crystal; symmetry; method; electrons per atom (filled shells, Mn 3d); band centre from the valence band top (filled shells, Mn 3d) [eV]; electrons per atom (filled shells, H 1s); band centre from the valence band top (filled shells, H 1s) [eV]
Fr2NaMnH6; P-3m1; DFT-r2SCAN; 5.7; -2.51; 1.4; -3.71